Calculated properties

Si(100)-(2×1) passivated with one Br per dimer atom (two per dimer), etch step (*Si)2(*SiBr)SiBr + HBr(g) → (*Si)2SiBr2 + *SiHBr (HBr breaking the Si-Si dimer bond), 1.18 nm² surface cell; transition-state theory on r²SCAN+rVV10 (remark: this method missed its lab check on barriers); log10 of the rate of crossing the barrier in s⁻¹ (from the gas at 1 Torr, per free site, 25 °C): -27.5; log10 of the rate of crossing the barrier in s⁻¹ (from the gas at 1 Torr, per free site, 250 °C): -14.6; log10 of the rate of crossing the barrier in s⁻¹ (from the gas at 1 Torr, per free site, 600 °C): -7.6; log10 of the rate constant of crossing the barrier in s⁻¹ (from the adsorbed state, 25 °C): -21.6; log10 of the rate constant of crossing the barrier in s⁻¹ (from the adsorbed state, 250 °C): -7.6
cleavage of the Si(OH)₂-Si backbond by OH⁻ in water on an edge of the H-capped Si10 cage model of Si(100), with 3 extra explicit water molecules and 1 M etchant, via an associative route; PBE0-D3(BJ)/SMD//B3LYP-D4 (remark: this method missed its lab check; in ωB97M-V/SMD it lies below a neighboring minimum, so is no barrier from that side); Gibbs energy of the second transition state relative to the separated reactants (Si-Si breaks, 25 °C): 6.6 kJ/mol
PbPt₂O₄ (space group P1̄), r2SCAN-optimized geometry with lattice parameters a < b < c; HSE06; product ρλ of resistivity and mean free path (constant mean free path, from the conductivity's mean over directions): 31.1 ×10⁻¹⁶ Ω m²
the gas-phase dissociative ionization e⁻ + mmp → CH3OCH2C(CH3)2 + O⁺ + 2 e⁻, parent molecule: 1-methoxy-2-methyl-2-propoxyl radical; r²SCAN-D4//ωB97X-D3(BJ) (remark: not checked against measurements); thermochemical threshold energy at 0 K: 17.72 eV